Computed values

* bare 4H-SiC(11-20), O atom (in C5H7O2; bonded to C, and to Si of the surface; one of 2 alike) of reacted acetylacetone (enol) (split into C5H7O2 (on C and Si) and H (on C)), surface coverage 0.93 nm⁻²: HSE06 ΔSCF on r2SCAN+rVV10 geometries (remark: other products may be lower) core-level O 1s binding energy (from the vacuum level of the adsorbate-free surface, calibrated to one measured line) 536.69 eV
* o-HfO2 (Pca21, #29), O–O complex (O_i–O_i), charge +1, spin 1/2, about C1 symmetry, nucleus: Hf with 8 O at 1.99 to 2.28 Å, 2.97 Å from the atom with the most spin: HSE06 (remark: this charge is never the stable one; the electron may be partly the host's own; the isotropic part lacks core polarization) isotropic ¹⁷⁷Hf hyperfine coupling a 8.47 MHz, axial ¹⁷⁷Hf hyperfine coupling b (A∥ = a + 2b) 1.79 MHz
* vapor-phase ligand metathesis of ScH2Cl with AlH3 giving ScH3 and AlH2Cl: collision-limit rate theory on r2SCAN-D4//ωB97X-D3(BJ) (remark: not checked against measurements; no saddle was found, and the real rate may be far lower; the pair may be trapped as a complex) log10 of an upper bound on the rate constant in cm³ molecule⁻¹ s⁻¹ (100 °C, high-pressure limit) -19.4, log10 of an upper bound on the rate constant in cm³ molecule⁻¹ s⁻¹ (200 °C, high-pressure limit) -17.2, log10 of an upper bound on the rate constant in cm³ molecule⁻¹ s⁻¹ (300 °C, high-pressure limit) -15.8, log10 of an upper bound on the rate constant in cm³ molecule⁻¹ s⁻¹ (400 °C, high-pressure limit) -14.8
* quartz (SiO2) (P3221, #154), H–C complex (H_i–C_Si), overall spin moment 1 μB when the defect charge is 0, 0 μB when it is -1, metastable arrangement when it is 0: HSE06 (remark: one charge is never the lowest (negative U)) mass-weighted displacement ΔQ between the charge states (0/-1) 2.40 amu^½ Å, largest displacement of an atom between the charge states (0/-1) 0.51 Å
* first transition state in the aqueous cleavage of the Si-O bond of Si(OSiH3)(OH)2-OH (a cluster model of SiO2) by F⁻ with NH4⁺, 3 further explicit waters, etchant at 1 mol/L, its parts already together, associative path; at this point: Si-F forms: ωB97M-V/SMD//B3LYP-D4 Si-O Wiberg bond order (bond to the leaving group) 0.70, intrinsic atomic orbital charge on the central Si 1.92 e, intrinsic atomic orbital charge on the leaving O -0.88 e, Si-F Wiberg bond order (forming bond) 0.19
* AlH(CH3)2(a) → Al(CH3)2(a) + H(a) on Al-terminated RuAl(100) predosed to a coverage of 22.3 Ru atoms/nm², surface cell area 1.07 nm²: rev-vdW-DF2 (remark: this method missed its lab check on clean surfaces' barriers; a bond is so stretched that an adsorbate may be little more than its pieces; the program warned about an electronic state; an adsorbed state may be short-lived; it may split as it lands; the layer has a lower arrangement that the search missed; the layer is metastable; the top lies below the separated reactants or products) activation barrier from the adsorbed reactant -0.01 eV
* Ge(100)-(2×1) saturated with coadsorbed OH and H (one of each per dimer, OH in a same-side arrangement along the row), etch step (*Ge)2(*GeH)Ge(OH) + H2O(g) + H2O(g) → (*Ge)2Ge(OH)2 + *GeH2 + H2O(g) (H2O breaking the Ge-Ge dimer bond, with a second H2O as the proton's relay), at the Ge initially bonded to O at 1.80 Å and to Ge at 2.44, 2.45 and 2.51 Å, breaking its 2.51 Å bond, 1.28 nm² cell: HSE06-D3(BJ)//r2SCAN+rVV10 (remark: r2SCAN+rVV10 missed its lab check on barriers; a higher saddle may lie on the way; the saddle covers only part of the step) activation barrier (from the adsorbed state) 1.51 eV, transition-state energy (relative to the separated reactants) 0.18 eV, reverse barrier (from the adsorbed products) 0.75 eV
* surface obtained by adding 27.3 H atoms per nm² to bare Cu(111), recoil ejection of Cu from the surface, Cu given 6.027 eV along the outward surface normal, 9 Cu-Cu and 4 Cu-H bonds to the rest of the surface, Δz = 0.98 Å below the highest atom, 0.66 nm² cell, 0 K, single run: r2SCAN molecular dynamics (remark: may be off, as the trajectory didn't conserve energy well) gain in potential energy (at 13.58 fs) 0.11 eV, gain in potential energy (at 24.33 fs) 0.41 eV, gain in potential energy (at 37.48 fs) 1.09 eV, gain in potential energy (at 50.68 fs) 2.01 eV, gain in potential energy (at 66.08 fs) 2.95 eV, gain in potential energy (at 83.69 fs) 3.64 eV